Computed values

Formula & Symmetry & System & Functional & Remark & Result \\
\hline
tetragonal ZrSiO$_4$ & No. 141 & P atom occupying a Si lattice site neighboring an Al atom occupying a Si lattice site, charge 0, atom: Al with 4 O at 1.72 to 1.73 Å, part of the defect & HSE06 ΔSCF on r2SCAN geometries & such values missed their lab check, which had only other elements & Al 2p core-level binding energy shift relative to substitutional Al on the Si site in charge state -1 0.27 eV \\
As-terminated In$_{0.5}$Ga$_{0.5}$As(001)/Al$_2$O$_3$ heterostructure & - & Al atom (bonded to 5 O at 1.78 to 1.98 Å; bonded to the added O; 1.6 Å into the amorphous Al2O3 from the interface) at an As dangling bond (backed by one Al, one Ga and one In) with added OH (charge 0; 0.6 Å into the In0.5Ga0.5As from the interface) in a stack & PBEsol ΔSCF on HSE06 geometries & atoms' shifts narrowly missed their lab check; one small model of the interface; the alloy is an ordered stand-in; the frozen core made Al's shifts 12% off in test molecules & E$_B$ − ⟨E$_B$⟩ for Al 2p (average taken inside the amorphous Al$_2$O$_3$ without the defect) 0.02 eV; initial-state contribution to the Al 2p core-level shift relative to the mean line position inside defect-free amorphous Al$_2$O$_3$ 0.43 eV; ΔBE(Al 2p), final-state component, w.r.t. avg. BE inside defect-free a-Al$_2$O$_3$ -0.41 eV \\
amorphous Al2O3 on amorphous SiO2 & - & Al atom (bonded to 1 H at 1.69 Å and 4 O at 1.82 to 1.92 Å; bonded to the added H; 0.3 Å into the amorphous Al2O3 from the interface) at an O vacancy with added 2 H (charge +2; 1.8 Å into the amorphous Al2O3 from the interface) in a stack & PBEsol ΔSCF on HSE06 geometries & atoms' shifts narrowly missed their lab check; one small model of the interface; includes a wider rearrangement of the stack; the frozen core made Al's shifts 12% off in test molecules & Al 2p core-level shift relative to the same atom in the defect-free structure 1.49 eV; initial-state Al 2p binding energy shift relative to the same atom in the defect-free structure 1.71 eV; screening part of the defect-induced Al 2p core-level shift (same atom, with vs. without the defect) -0.22 eV \\
amorphous ZrO$_2$ on an amorphous Al$_2$O$_3$ substrate & - & Al atom (bonded to 3 O at 1.81 to 1.82 Å and 1 Zr at 2.89 Å; 1.6 Å from the defect's centre; 1.2 Å into the amorphous Al2O3 from the interface) at an O vacancy (charge 0; 0.5 Å into the amorphous Al2O3 from the interface) in a stack & PBEsol ΔSCF on HSE06 geometries & atoms' shifts narrowly missed their lab check; one small model of the interface; the frozen core made Al's shifts 12% off in test molecules & Al 2p core-level shift relative to the same atom in the defect-free structure -1.07 eV; initial-state Al 2p binding energy shift relative to the same atom in the defect-free structure -0.46 eV; screening part of the defect-induced Al 2p core-level shift (same atom, with vs. without the defect) -0.61 eV \\
Ti$_3$AlC(001)/m-HfO$_2$(001)/Ti$_3$AlC(001) stack & - & Al atom (bonded to 11 Ti at 2.81 to 2.97 Å; 3.1 Å from the defect's centre; 4.1 Å into the electrode from the electrode's other outer plane) at a Ti vacancy (4.1 Å into the electrode from the electrode's outer plane) in a stack & r2SCAN ΔSCF & atoms' shifts narrowly missed their lab check; one small model of the interface; the stack's own moments are left out; the frozen core made Al's shifts 12% off in test molecules & Al 2p core-level shift relative to the same atom in the defect-free structure -0.29 eV \\
amorphous Al$_2$O$_3$ on an amorphous In$_3$GaZn$_2$O$_8$ substrate & - & Al atom (bonded to 4 O at 1.72 to 1.85 Å; 2.2 Å from the defect's centre; 2.2 Å into the amorphous Al2O3 from the interface) at an O vacancy (charge +2; 2.1 Å into the amorphous Al2O3 from the interface) in a stack & PBEsol ΔSCF on HSE06 geometries & atoms' shifts narrowly missed their lab check; one small model of the interface; includes a wider rearrangement of the stack; atoms move off their sites; the frozen core made Al's shifts 12% off in test molecules & E$_B$ − ⟨E$_B$⟩ for Al 2p (average taken inside the amorphous Al$_2$O$_3$ without the defect) 0.73 eV; initial-state contribution to the Al 2p core-level shift relative to the mean line position inside defect-free amorphous Al$_2$O$_3$ 0.77 eV; ΔBE(Al 2p), final-state component, w.r.t. avg. BE inside defect-free a-Al$_2$O$_3$ -0.04 eV \\
cubic Sc$_2$O$_3$ & - & F atom occupying an O lattice site neighboring an Al atom occupying a Sc lattice site, charge -1, on the Sc site with 6 O at 2.12 Å, atom: Al with 5 O at 1.87 to 1.97 Å and 1 F at 1.94 Å, part of the defect & PBEsol ΔSCF on r2SCAN geometries & such values missed their lab check, which had only other elements & Al 2p core-level binding energy shift relative to substitutional Al on the Sc site in charge state 0 -0.12 eV \\
monoclinic ZrO$_2$ & No. 14 & C atom occupying an O lattice site neighboring an Al atom occupying a Zr lattice site, charge +3, on the O site with 3 Zr at 2.05 to 2.16 Å, atom: Al with 4 O at 1.81 to 1.91 Å and 1 C at 1.94 Å, part of the defect & HSE06 ΔSCF on r2SCAN geometries & such values missed their lab check, which had only other elements & Al 2p core-level binding energy shift relative to substitutional Al on the Zr site in charge state -1 -0.06 eV \\
diamond-cubic Ge & Fd-3m & Al on Ge's site next to S on Ge's site, at the measured lattice, charge +1, atom: Al with 1 S at 2.44 Å and 3 Ge at 2.45 to 2.46 Å, part of the defect & HSE06 ΔSCF on r2SCAN geometries & such values missed their lab check, which had only other elements; one k-point can split like atoms by about 0.3 eV & Al 2p core-level binding energy shift relative to substitutional Al on the Ge site in charge state -1 1.29 eV \\
coherently strained Al$_{0.25}$Ga$_{0.75}$N on GaN(0001) & - & Al atom (bonded to 3 N at 1.87 to 1.91 Å; 1.9 Å from the defect's centre; 1.0 Å into the Al0.25Ga0.75N from the interface at the N face (000-1) of GaN) at an N vacancy (charge 0; spin moment 1 μB; 1.6 Å into the Al0.25Ga0.75N from the interface at the N face (000-1) of GaN) in a stack & r2SCAN ΔSCF on HSE06 geometries & atoms' shifts narrowly missed their lab check; one small model of the interface; the alloy is an ordered stand-in; the mean of any spin-split line; includes a move of the unpaired electrons, which photoemission may not show; the frozen core made Al's shifts 12% off in test molecules & Al 2p XPS peak shift towards higher binding energy from the mean peak position inside defect-free Al$_{0.25}$Ga$_{0.75}$N -0.05 eV \\
wurtzite AlN & No. 186 & S atom occupying a N lattice site neighboring a Ga atom occupying an Al lattice site, charge +1, atom: Al with 3 N at 1.85 Å and 1 S at 2.26 Å, 2.3 Å from the defect & PBEsol ΔSCF on r2SCAN geometries & such values missed their lab check, which had only other elements & ΔE$_B$(Al 2p) relative to the perfect crystal 0.65 eV \\
amorphous Al$_2$O$_3$ on an amorphous InGaZnO$_4$ substrate & - & Al atom (bonded to 5 O at 1.83 to 1.93 Å and 1 F at 2.08 Å; bonded to the added F; 1.2 Å into the amorphous Al2O3 from the interface) at W on Ga's site with added F (charge +2; at the interface) in a stack & r2SCAN ΔSCF on HSE06 geometries & atoms' shifts narrowly missed their lab check; one small model of the interface; includes a wider rearrangement of the stack; atoms move off their sites; the frozen core made Al's shifts 12% off in test molecules & Al 2p core-level shift relative to the same atom in the defect-free structure 0.78 eV \\
rhombohedral LaAlO$_3$ & No. 167 & H at an interstitial site neighboring a F atom occupying an O lattice site, charge 0, atom: Al with 1 H at 1.80 Å, 5 O at 1.85 to 1.97 Å and 1 F at 2.41 Å, 1.8 Å from the defect & r2SCAN ΔSCF & such values missed their lab check, which had only other elements & ΔE$_B$(Al 2p) relative to the perfect crystal 0.02 eV; initial-state Al 2p binding-energy shift with respect to the pristine crystal 0.15 eV; final-state contribution to the Al 2p core-level shift relative to the perfect crystal -0.13 eV \\
amorphous Al2O3 on amorphous InGaZn4O7 & - & Al atom (bonded to 4 O at 1.82 to 2.09 Å and 1 Zn at 2.77 Å; 1.9 Å from the defect's centre; 0.1 Å into the amorphous InGaZn4O7 from the interface) at an O vacancy (charge 0; 0.1 Å into the amorphous Al2O3 from the interface) in a stack & HSE06 ΔSCF & atoms' shifts narrowly missed their lab check; one small model of the interface; includes a wider rearrangement of the stack; the frozen core made Al's shifts 12% off in test molecules; includes this model's interface dipole & E$_B$ − ⟨E$_B$⟩ for Al 2p (average taken inside the amorphous Al$_2$O$_3$ without the defect) -0.35 eV \\